formula; symmetry; theory; spin-fluctuation repulsion parameter μₛ
beryllium diboride; No. 191; DFT-LDA; 0.05